When a vanadium dopant on a Nb site (site 2 of 2) in Nb2TaN3 in Imm2 (1 in 8) is calculated with DFT-PBEsol, the substitution energy is 0.31 eV.
We ran HSE06+D3(BJ) on an As dopant on a Se site (As_Se) (site 1 of 7) in Pt4Se7Te in P3m1 (1 in 21) (remark: doubtful: it includes the strain energy of another functional's geometry) and found that its substitution energy is 0.05 eV.
We ran DFT (r2SCAN) on a S dopant on an O site (S_O) (3-fold site) in BaSi4O9 in P-6c2 (1 in 18) (remark: doubtful) and found that its substitution energy is 4.24 eV.
We ran DFT (r2SCAN) on a Mn dopant on a Co site (Mn_Co) (site 2 of 4) in Co4Si5 in P2_1/m (1 in 16) and found that its substitution energy is 0.46 eV.
We ran SevenNet-l3i5 (machine-learned potential) on an Au dopant on a Ni site (Au_Ni) (site 3 of 3) in NiPt2Co in Cm (1 in 12) and found that its substitution energy is 0.69 eV.
We ran r²SCAN+D3(BJ)-ATM+SOC on an Ag dopant on a Ca site (Ag_Ca) in CuCaO2 in P4/mmm (1 in 8) and found that its substitution energy is 6.87 eV.
When a Zn dopant on an Al site (Zn_Al) in AlB2 in P6/mmm (1 in 8) is calculated with PET-MAD-S 1.6 (machine-learned potential), the substitution energy is 0.82 eV.
We ran DFT-PBEsol on a B dopant on a Ge site (B_Ge) in CoCu2GeS4 in I-42m (1 in 4) (remark: not the ground state) and found that its substitution energy is 0.11 eV.
When an Ag dopant on a Ni site (Ag_Ni) in In2Cu2NiPdZr2 in P-4m2 (1 in 4) is calculated with MACE-MPA-0 (machine-learned potential), the substitution energy is 0.67 eV.
We ran optB86b-vdW on In substituting for Ga in LaAuGa2 in R-3m (1 in 16) (remark: doubtful: it includes the strain energy of another functional's geometry) and found that its substitution energy is 0.46 eV.
We ran r²SCAN+rVV10 on a Li dopant on a Ti site (Li_Ti) (3-fold site) in TiO in P-62m (1 in 18) and found that its substitution energy is 1.65 eV.
We ran PET-MAD-S 1.6 (machine-learned potential) on Sn substituting for Ga (site 2 of 3) in MgLa2Zn3Ga4 in C222 (1 in 12) and found that its substitution energy is 0.18 eV.
When a Cd dopant on an In site (Cd_In) in InTa3 in Pm-3n (1 in 8) is calculated with rev-vdW-DF2 (remark: doubtful: it includes the strain energy of another functional's geometry), the substitution energy is 0.65 eV.
When a Sb dopant on a Ge site (Sb_Ge) in CdRb2Ge in Cmcm (1 in 8) is calculated with DFT-PBEsol (remark: doubtful), the substitution energy is -0.85 eV.
We ran vdW-DF2 on Fe substituting for Mo (next to 4 Mo, 1 Ta and 3 Ti) in Ti3TaMo8 in Immm (1 in 24) and found that its substitution energy is 0.19 eV.
When an Al dopant on a B site (Al_B) (next to 3 N) in B5N4As in Imm2 (1 in 25) is calculated with DFT-PBEsol, the substitution energy is 1.41 eV.